DFT results

Pt3TeS3Se2 (No. 156); r²SCAN+D3(BJ); density of electronic states g(E) within roughly 0.2 eV on either side of the Fermi level 0.124 states/eV per atom